First-principles data

* water-solvated In(OH)<sub>2</sub>(H<sub>2</sub>O)-OZn(OH)(H<sub>2</sub>O)<sub>2</sub>, before any attack on the bond shown by the dash, its lowest tautomer has a proton moved: B3LYP-D4/C-PCM internuclear distance of the scissile In–O bond to the leaving group 2.133 Å
* first transition state (TS1) for HF<sub>2</sub>⁻ attack on In(OH)<sub>2</sub>(H<sub>2</sub>O)-OIn(OH)<sub>2</sub>(H<sub>2</sub>O) (a cluster representing In<sub>2</sub>O<sub>3</sub>) leading to In–O bond rupture in water, 3 further explicit waters, etchant at 1 mol/L, a path on which the metal first binds the new group; at this point: In-F forms: B3LYP-D4/C-PCM internuclear distance of the scissile In–O bond to the leaving group 2.116 Å, imaginary-mode frequency ν<sub>i</sub> (magnitude) 113 cm⁻¹, In-F distance (forming bond) 2.921 Å, bond angle between the attacking and departing groups 86 °
* first intermediate in the aqueous cleavage of the In-O bond of In(OH)2(H2O)-OZn(OH)(H2O)2 (a cluster model of an oxide of In, Ga, Zn or Sn, such as IGZO or ITO) by HF with H3O⁺, 3 further explicit waters, etchant at 1 mol/L, its parts already together, a path on which the metal first binds the new group; at this point: with the bond whole and a new group other than water on the metal: B3LYP-D4/C-PCM internuclear distance of the scissile In–O bond to the leaving group 2.178 Å, interatomic distance between In and F in the new bond 2.060 Å, angle θ between the newly formed bond and the bond to the leaving group (LG) 168 °
* the second intermediate in the aqueous cleavage of the In-O bond of InF2(H2O)-OIn(OH)2(H2O) (a cluster model of In2O3) by HF2⁻, 3 further explicit waters, etchant at 1 mol/L, a path on which the metal first binds the new group; at this point: with the bond whole and a new group other than water on the metal: B3LYP-D4/C-PCM internuclear distance of the scissile In–O bond to the leaving group 2.190 Å
* gaseous In(acac), name: (acetylacetonato)indium: ωB97X-D3(BJ) In–O distance (center to ligand) 2.228 Å, O–In–O valence angle 80 °
* gaseous In(OH)⁻, doublet, anion of: hydroxoindium: ωB97X-D3(BJ) (remark: more diffuse functions might bind the anion more) In-O internuclear distance 2.099 Å
* gaseous In(OMe)2⁺, singlet, cation of: dimethoxoindium: ωB97X-D3(BJ) In–O distance (center to ligand) 1.882 Å, O–In–O valence angle 170 °
* fourth transition state in the aqueous cleavage of the In-O bond of [In(OH)3-OSi(OH)3]⁻ (a cluster model of a silicate of In) by HF2⁻, 3 further explicit waters, etchant at 1 mol/L, a path on which the metal first binds the new group; at this point: In-O breaks: B3LYP-D4/C-PCM (remark: continuum solvation is poor at so high a charge) internuclear distance of the scissile In–O bond to the leaving group 3.030 Å, imaginary-mode frequency ν<sub>i</sub> (magnitude) 44 cm⁻¹
* gaseous In(dmamp), dmamp: 1-dimethylamino-2-methyl-2-propoxo: PBE0-D3(BJ) In-O bond length (central atom to ligand) 2.071 Å, In-N bond length (central atom to ligand) 2.600 Å, IAO charge on the central In 0.40 e, q<sub>Bader</sub>(In), central atom 0.67 e
* second intermediate in the aqueous cleavage of the In-O bond of [In(OH)3-OSi(OH)3]⁻ (a cluster model of a silicate of In) by F⁻, 3 further explicit waters, etchant at 1 mol/L, a path on which the metal first binds the new group; at this point: with the bond whole and a new group other than water on the metal: B3LYP-D4/C-PCM (remark: continuum solvation is poor at so high a charge) internuclear distance of the scissile In–O bond to the leaving group 2.594 Å, interatomic distance between In and F in the new bond 2.115 Å, angle θ between the newly formed bond and the bond to the leaving group (LG) 177 °
* second transition state in the aqueous cleavage of the In-O bond of In(OH)2(H2O)-OSn(OH)3 (a cluster model of an oxide of In, Ga, Zn or Sn, such as IGZO or ITO) by F⁻, 3 further explicit waters, etchant at 1 mol/L, a path on which the metal first binds the new group; at this point: In-O breaks: B3LYP-D4/C-PCM internuclear distance of the scissile In–O bond to the leaving group 3.016 Å, imaginary-mode frequency ν<sub>i</sub> (magnitude) 62 cm⁻¹
* the intermediate in the aqueous cleavage of the In-O bond of In(OH)2(H2O)-OIn(OH)2(H2O) (a cluster model of In2O3) by NH3, 3 further explicit waters, etchant at 1 mol/L, a path on which the metal first binds the new group; at this point: with the bond whole and a new group other than water on the metal: B3LYP-D4/C-PCM internuclear distance of the scissile In–O bond to the leaving group 2.190 Å, interatomic distance between In and N in the new bond 2.283 Å, angle θ between the newly formed bond and the bond to the leaving group (LG) 88 °
* gaseous In(OH): PBE0-D3(BJ) In-O bond length (central atom to ligand) 2.022 Å, IAO charge on the central In 0.55 e, q<sub>Bader</sub>(In), central atom 0.71 e
* water-solvated In(OH)<sub>2</sub>(H<sub>2</sub>O)-OIn(OH)<sub>2</sub>(H<sub>2</sub>O), before any attack on the bond shown by the dash, its lowest tautomer has a proton moved: B3LYP-D4/C-PCM internuclear distance of the scissile In–O bond to the leaving group 2.160 Å
* gaseous In(OAc)2⁺, singlet, cation of: bis(acetato)indium: ωB97X-D3(BJ) In–O distance (center to ligand) 2.097 Å, minimum bond angle θ(O–In–O) 63 °, largest O–In–O bond angle 137 °
* third transition state in the aqueous cleavage of the In-O bond of In(OH)2(H2O)-OZn(OH)(H2O)2 (a cluster model of an oxide of In, Ga, Zn or Sn, such as IGZO or ITO) by oxalic acid, 3 further explicit waters, etchant at 1 mol/L, a path on which the metal first binds the new group; at this point: In-O breaks: B3LYP-D4/C-PCM internuclear distance of the scissile In–O bond to the leaving group 3.293 Å, imaginary-mode frequency ν<sub>i</sub> (magnitude) 69 cm⁻¹
* the first transition state in the aqueous cleavage of the In-O bond of In(OH)2(H2O)-OSn(OH)3 (a cluster model of an oxide of In, Ga, Zn or Sn, such as IGZO or ITO) by HF with H3O⁺, 3 further explicit waters, etchant at 1 mol/L, its parts already together, a path on which the metal first binds the new group; at this point: In-F forms: B3LYP-D4/C-PCM internuclear distance of the scissile In–O bond to the leaving group 2.121 Å, imaginary-mode frequency ν<sub>i</sub> (magnitude) 102 cm⁻¹, In-F distance (forming bond) 2.835 Å, bond angle between the attacking and departing groups 81 °
* the second transition state in the aqueous cleavage of the In-O bond of In(OH)2(H2O)-OZn(OH)(H2O)2 (a cluster model of an oxide of In, Ga, Zn or Sn, such as IGZO or ITO) by HF, 3 further explicit waters, etchant at 1 mol/L, a path on which the metal first binds the new group; at this point: 2 H transfers: B3LYP-D4/C-PCM internuclear distance of the scissile In–O bond to the leaving group 2.320 Å, imaginary-mode frequency ν<sub>i</sub> (magnitude) 948 cm⁻¹
* first TS on the In–O cleavage pathway for F⁻ attack on the In<sub>2</sub>O<sub>3</sub> model cluster In(OH)<sub>2</sub>(H<sub>2</sub>O)-OIn(OH)<sub>2</sub>(H<sub>2</sub>O) in aqueous solution, 3 further explicit waters, etchant at 1 mol/L, a path on which the metal first binds the new group; at this point: In-F forms: B3LYP-D4/C-PCM internuclear distance of the scissile In–O bond to the leaving group 2.114 Å, imaginary-mode frequency ν<sub>i</sub> (magnitude) 100 cm⁻¹, In-F distance (forming bond) 2.940 Å, bond angle between the attacking and departing groups 81 °
* first intermediate in the aqueous cleavage of the In-O bond of In(OH)2(H2O)-OSi(OH)3 (a cluster model of a silicate of In) by F⁻, 3 further explicit waters, etchant at 1 mol/L, a path on which the metal first binds the new group; at this point: with the bond whole and a new group other than water on the metal: B3LYP-D4/C-PCM internuclear distance of the scissile In–O bond to the leaving group 2.112 Å, interatomic distance between In and F in the new bond 2.142 Å, angle θ between the newly formed bond and the bond to the leaving group (LG) 91 °
* gaseous In(OiPr)2⁺, singlet, cation of: diisopropoxoindium: ωB97X-D3(BJ) (remark: the ion is at best metastable) In–O distance (center to ligand) 1.902 Å, O–In–O valence angle 175 °
* gas-phase protolysis InCp + HCOOH → In(HCOO) + CpH: ωB97X-D3(BJ) d(In–O) of the new bond in the first product 2.34 Å, MBO of the newly formed In–O bond in product 1 0.72, q_In (Hirshfeld, product 1) 0.42 e, length of the newly formed H–C bond in the second product 1.11 Å, second-product Mayer bond order for the newly created H–C bond 0.92
* the second transition state in the aqueous cleavage of the In-O bond of In(OH)2(H2O)-OGa(OH)2(H2O) (a cluster model of an oxide of In, Ga, Zn or Sn, such as IGZO or ITO) by HCl, 3 further explicit waters, etchant at 1 mol/L, its parts already together, a path on which the metal first binds the new group; at this point: In-O breaks: B3LYP-D4/C-PCM internuclear distance of the scissile In–O bond to the leaving group 2.946 Å, imaginary-mode frequency ν<sub>i</sub> (magnitude) 127 cm⁻¹
* first intermediate in the aqueous cleavage of the In-O bond of In(OH)2(H2O)-OZn(OH)(H2O)2 (a cluster model of an oxide of In, Ga, Zn or Sn, such as IGZO or ITO) by HF, 3 further explicit waters, etchant at 1 mol/L, a path on which the metal first binds the new group; at this point: with the bond whole and a new group other than water on the metal: B3LYP-D4/C-PCM internuclear distance of the scissile In–O bond to the leaving group 2.171 Å, interatomic distance between In and F in the new bond 2.068 Å, angle θ between the newly formed bond and the bond to the leaving group (LG) 170 °
* the second transition state in the aqueous cleavage of the In-O bond of In(OH)2(H2O)-OGa(OH)2(H2O) (a cluster model of an oxide of In, Ga, Zn or Sn, such as IGZO or ITO) by HF, 3 further explicit waters, etchant at 1 mol/L, a path on which the metal first binds the new group; at this point: In-O breaks: B3LYP-D4/C-PCM internuclear distance of the scissile In–O bond to the leaving group 3.039 Å, imaginary-mode frequency ν<sub>i</sub> (magnitude) 127 cm⁻¹
* gaseous In(O)H, name: hydridooxoindium: ωB97X-D3(BJ) In-O internuclear distance 1.814 Å, In-H internuclear distance 1.656 Å, H–In–O angle 180 °
* second intermediate in the aqueous cleavage of the In-O bond of In(OH)2(H2O)-OGa(OH)2(H2O) (a cluster model of an oxide of In, Ga, Zn or Sn, such as IGZO or ITO) by H2O2 (keeping its O-O bond), 3 further explicit waters, etchant at 1 mol/L, a path on which the metal first binds the new group; at this point: with the bond whole and a new group other than water on the metal: B3LYP-D4/C-PCM internuclear distance of the scissile In–O bond to the leaving group 2.204 Å
* second transition state in the aqueous cleavage of the In-O bond of In(OH)2(H2O)-OSi(OH)3 (a cluster model of a silicate of In) by F⁻, 3 further explicit waters, etchant at 1 mol/L, a path on which the metal first binds the new group; at this point: 2 H transfers: B3LYP-D4/C-PCM internuclear distance of the scissile In–O bond to the leaving group 2.244 Å, imaginary-mode frequency ν<sub>i</sub> (magnitude) 242 cm⁻¹
* intermediate in the aqueous cleavage of the In-O bond of In(OH)2(H2O)-OIn(OH)2(H2O) (a cluster model of In2O3) by HF with H3O⁺, 3 further explicit waters, etchant at 1 mol/L, its parts already together, a path on which the metal first binds the new group; at this point: with the bond whole and a new group other than water on the metal: B3LYP-D4/C-PCM internuclear distance of the scissile In–O bond to the leaving group 2.168 Å, interatomic distance between In and F in the new bond 2.054 Å, angle θ between the newly formed bond and the bond to the leaving group (LG) 97 °
* the second intermediate in the aqueous cleavage of the In-O bond of In(OH)2(H2O)-OZn(OH)(H2O)2 (a cluster model of an oxide of In, Ga, Zn or Sn, such as IGZO or ITO) by HF2⁻, 3 further explicit waters, etchant at 1 mol/L, a path on which the metal first binds the new group; at this point: with the bond whole and a new group other than water on the metal: B3LYP-D4/C-PCM internuclear distance of the scissile In–O bond to the leaving group 2.187 Å
* second intermediate in the aqueous cleavage of the In-O bond of In(OH)2(H2O)-OZn(OH)(H2O)2 (a cluster model of an oxide of In, Ga, Zn or Sn, such as IGZO or ITO) by H2O2 (keeping its O-O bond), 3 further explicit waters, etchant at 1 mol/L, a path on which the metal first binds the new group; at this point: with the bond whole and a new group other than water on the metal: B3LYP-D4/C-PCM internuclear distance of the scissile In–O bond to the leaving group 2.162 Å
* third transition state in the aqueous cleavage of the In-O bond of [In(OH)3-OSi(OH)3]⁻ (a cluster model of a silicate of In) by HF, 3 further explicit waters, etchant at 1 mol/L, a path on which the metal first binds the new group; at this point: In-O breaks: B3LYP-D4/C-PCM internuclear distance of the scissile In–O bond to the leaving group 3.312 Å, imaginary-mode frequency ν<sub>i</sub> (magnitude) 54 cm⁻¹